Simulation summary

With transition-state theory on optB88-vdW//r2SCAN+rVV10, we obtain for the reaction Ru(EtCp)2 → C14H17Ru* + H* (by C-H scission; Ru(EtCp)2 = bis(ethylcyclopentadienyl)ruthenium) at a full inhibitor layer of pyridine (bound by pyridine → pyridine*; 2.5 per nm²), less one molecule per cell, on clean Ru(0001) (10 Pa gas pressure, 1.57 nm² cell) (remark: not checked against measurements; with estimated vibrations) an activation energy for reaction out of the adsorbed state from the Arrhenius equation at 250 °C of 1.09 eV, a log10 of the rate constant from the adsorbed state in s⁻¹ at 250 °C of 2.3, a lg(k$_{rev}$/s⁻¹), T = 250 °C of 9.7 and a log10 γ (γ = reaction probability per collision) at 250 °C of -4.0.

With transition-state theory on HSE06-D3(BJ)//r2SCAN+rVV10, we obtain for the reaction MoF6 → MoF5* + F* (opening one of the surface's Si-N bonds) on amorphous Si3N4 with 4.3 NH2 and 4.3 NH per nm² (1.16 nm² cell, gas at 10 Pa) (remark: r2SCAN+rVV10 missed its lab check on sticking probabilities; its edge-sharing tetrahedra may be unusually reactive; one patch of a glass that a learned potential made; the slab has a lower form; with estimated vibrations) an activation energy for reaction out of the adsorbed state from the Arrhenius equation at 250 °C of 0.56 eV, a log10 of the rate constant from the adsorbed state in s⁻¹ at 250 °C of 7.6, a lg(k$_{rev}$/s⁻¹), T = 250 °C of 0.1 and a lg(r$_f$ / s⁻¹) per site, reverse reaction excluded, T = 250 °C of 3.8.

With transition-state theory on r2SCAN+rVV10, we obtain for the reaction O-H* + MoCl5 → O-MoCl4* + HCl at a full inhibitor layer of (tert-butyl)(dimethylamino)dimethylsilane (bound by SiMe2(tBu)(NMe2) + H* → SiC6H15* + C2H7N; 2.1 per nm²) on amorphous SiO$_2$ with 4.1 OH/nm² (10 Pa gas pressure, 1.45 nm² cell) (remark: not checked against measurements; one patch of a glass that a learned potential made; the slab has a lower form; with estimated vibrations) an activation energy for reaction out of the adsorbed state from the Arrhenius equation at 400 °C of 1.23 eV, a log10 of the prefactor of the reaction from the adsorbed state in s⁻¹ at 400 °C of 11.4, a log10 of the rate constant from the adsorbed state in s⁻¹ at 400 °C of 2.2, a lg(k$_{rev}$/s⁻¹), T = 400 °C of 8.3 and a log10 γ (γ = reaction probability per collision) at 400 °C of -10.2.

Calculations on the reaction O-H* + HfCp(NMe2)3 → O-Hf(C5H5)(NMe2)2* + HNMe2 (HfCp(NMe2)3 = (cyclopentadienyl)tris(dimethylamido)hafnium) at a full inhibitor layer of butyl(dimethylamino)dimethylsilane (bound by SiMe2(nBu)(NMe2) + H* → SiC6H15* + C2H7N; 2.5 per nm²), less one molecule per cell, on amorphous HfO$_2$ with 6.7 OH/nm² (10 Pa gas pressure, 1.19 nm² cell) with transition-state theory on ωB97M-V//r2SCAN+rVV10 (remark: not checked against measurements; one patch of a glass that a learned potential made; with estimated vibrations) yield an activation energy for reaction out of the adsorbed state from the Arrhenius equation at 250 °C of 0.82 eV, a log10 of the rate constant from the adsorbed state in s⁻¹ at 250 °C of 1.4, a lg(k$_{rev}$/s⁻¹), T = 250 °C of 7.2 and a log10 γ (γ = reaction probability per collision) at 250 °C of -8.2.

Calculations on the reaction OH* + BuSH → SBu* + H2O (BuSH = butanethiol) on Si(100)(2×1) saturated with one OH/H pair per dimer (all OH on one side of the row) (10 Pa gas pressure, 1.18 nm² cell) with transition-state theory on HSE06-D3(BJ)//r2SCAN+rVV10 (remark: r2SCAN+rVV10 missed its lab check on sticking probabilities) yield an activation energy for reaction out of the adsorbed state from the Arrhenius equation at 250 °C of 1.05 eV, a log10 of the rate constant from the adsorbed state in s⁻¹ at 250 °C of 1.8, a lg(k$_{rev}$/s⁻¹), T = 250 °C of 1.8 and a log10 γ (γ = reaction probability per collision) at 250 °C of -10.2.

With transition-state theory on optB88-vdW//r2SCAN+rVV10, we obtain for the reaction [C2H3O2]* + MoOF4 → F* + [C2H3O2]MoOF3* at a full inhibitor layer of acetic acid (bound by AcOH → C2H3O2* + ½ H2; 5.6 per nm²) on bare TiN(100) slab (10 Pa gas pressure, 1.78 nm² cell) (remark: not checked against measurements; each molecule is taken to wait as the bound ion; its electronic state is in doubt; the adsorbed precursor is ionized, so this holds only at about one per cell; with estimated vibrations) an activation energy for reaction out of the adsorbed state from the Arrhenius equation at 400 °C of 0.64 eV, a log10 of the rate constant from the adsorbed state in s⁻¹ at 400 °C of 6.0 and a lg(r$_f$ / s⁻¹) per site, reverse reaction excluded, T = 400 °C of 2.6.

With transition-state theory on HSE06-D3(BJ)//r2SCAN+rVV10, we obtain for the reaction O-H* + Ru(tmm)(CO)3 → O-Ru(CO)3(tmm·H)* (Ru(tmm)(CO)3 = tricarbonyl(trimethylenemethane)ruthenium) at a full inhibitor layer of butylphosphonic acid (bound by BuPO3H2 + OH* → PC4H10O3* + H2O; 1.4 per nm²) on amorphous WO$_3$ with 4.1 OH/nm² (model of the native oxide on W) (10 Pa gas pressure, 1.46 nm² cell) (remark: not checked against measurements; one patch of a glass that a learned potential made; with estimated vibrations) an activation energy for reaction out of the adsorbed state from the Arrhenius equation at 250 °C of 0.65 eV, a log10 of the rate constant from the adsorbed state in s⁻¹ at 250 °C of 6.4, a lg(k$_{rev}$/s⁻¹), T = 250 °C of 4.7 and a lg(r$_f$ / s⁻¹) per site, reverse reaction excluded, T = 250 °C of -0.1.

With transition-state theory on rev-vdW-DF2//r2SCAN+rVV10, we obtain for the reaction [C2H5O]* + Hf(NMe2)4 → NMe2* + [C2H5O]Hf(NMe2)3 (Hf(NMe2)4 = tetrakis(dimethylamido)hafnium) at a full inhibitor layer of ethanol (bound by EtOH → C2H5O* + ½ H2; 4.7 per nm²), less one molecule per cell, on clean Cu(111) (10 Pa gas pressure, 1.48 nm² cell) (remark: not checked against measurements; from a constrained structure, not a true saddle; the top may be a constrained point on the way into the layer; with estimated vibrations) an activation energy for reaction out of the adsorbed state from the Arrhenius equation at 250 °C of 0.57 eV, a log10 of the rate constant from the adsorbed state in s⁻¹ at 250 °C of 7.6 and a log10 γ (γ = reaction probability per collision) at 250 °C of -10.2.

Calculations on the reaction O-H* + Hf(MeCp)2Me2 → O-Hf(MeCp)2Me* + CH4 (Hf(MeCp)2Me2 = dimethylbis(methylcyclopentadienyl)hafnium) on amorphous Ta2O5 with 4.7 OH per nm² (1.27 nm² cell, gas at 10 Pa) with transition-state theory on HSE06-D3(BJ)//r2SCAN+rVV10 (remark: r2SCAN+rVV10 missed its lab check on sticking probabilities; one patch of a glass that a learned potential made; the saddle covers only part of the step; the slab has a lower form) yield an activation energy for reaction out of the adsorbed state from the Arrhenius equation at 250 °C of 0.35 eV, a log10 of the rate constant from the adsorbed state in s⁻¹ at 250 °C of 8.7, a lg(k$_{rev}$/s⁻¹), T = 250 °C of -10.3 and a log10 γ (γ = reaction probability per collision) at 250 °C of 0.0.

With transition-state theory on r2SCAN+rVV10, we obtain for the reaction HfCl4 → HfCl3* + Cl* at a full inhibitor layer of diethyl sulfide (bound by Et2S → C2H5S* + C2H5*; 2.7 per nm²) on bare W(110) (1.48 nm² cell, gas at 10 Pa) (remark: not checked against measurements; from a constrained structure, not a true saddle; the top may be a constrained point on the way into the layer; with estimated vibrations) an activation energy for reaction out of the adsorbed state from the Arrhenius equation at 250 °C of 0.68 eV, a log10 of the prefactor of the reaction from the adsorbed state in s⁻¹ at 250 °C of 12.1, a log10 of the rate constant from the adsorbed state in s⁻¹ at 250 °C of 5.5, a lg(k$_{rev}$/s⁻¹), T = 250 °C of 1.7 and a lg(r$_f$ / s⁻¹) per site, reverse reaction excluded, T = 250 °C of -3.0.

Calculations on the reaction O-H* + GaMe3 → O-GaMe2* + CH4 (GaMe3 = trimethylgallium) on amorphous Al$_2$O$_3$ with 7.2 OH/nm² (10 Pa gas pressure, 1.11 nm² cell) with transition-state theory on rev-vdW-DF2//r2SCAN+rVV10 (remark: this method missed its lab check on sticking probabilities; includes a surface proton's move; one patch of a glass that a learned potential made; the slab has a lower form) yield an activation energy for reaction out of the adsorbed state from the Arrhenius equation at 250 °C of 0.28 eV and a log10 of the rate constant from the adsorbed state in s⁻¹ at 250 °C of 10.2.

Calculations on the reaction Ru(tmm)(CO)3 → C7H5O3Ru* + H* (by C-H scission; Ru(tmm)(CO)3 = tricarbonyl(trimethylenemethane)ruthenium) at a full inhibitor layer of butanal (bound by butanal → C4H7O* + ½ H2; 5.9 per nm²) on clean Mo(110) (10 Pa gas pressure, 1.54 nm² cell) with transition-state theory on r2SCAN+rVV10 (remark: not checked against measurements; a higher saddle may lie on the way; an unconfirmed saddle; the inhibitors move aside, over an unknown barrier; with estimated vibrations) yield an activation energy for reaction out of the adsorbed state from the Arrhenius equation at 250 °C of 3.04 eV, a log10 of the prefactor of the reaction from the adsorbed state in s⁻¹ at 250 °C of 10.6, a log10 of the rate constant from the adsorbed state in s⁻¹ at 250 °C of -18.7, a lg(k$_{rev}$/s⁻¹), T = 250 °C of 4.2 and a log10 γ (γ = reaction probability per collision) at 250 °C of -32.6.

With transition-state theory on r2SCAN+rVV10, we obtain for the reaction O-H* + Si(nPr)(OMe)3 → O-Si(nPr)(OMe)2* + MeOH (Si(nPr)(OMe)3 = trimethoxy(propyl)silane) on hydroxylated m-ZrO$_2$($\bar{1}$11), bridging OH coverage 4.5 nm⁻² (10 Pa gas pressure, 1.33 nm² cell) (remark: this method missed its lab check on sticking probabilities; includes a rearrangement of the surface) an activation energy for reaction out of the adsorbed state from the Arrhenius equation at 250 °C of 0.55 eV, a log10 of the prefactor of the reaction from the adsorbed state in s⁻¹ at 250 °C of 13.2 and a log10 of the rate constant from the adsorbed state in s⁻¹ at 250 °C of 7.9.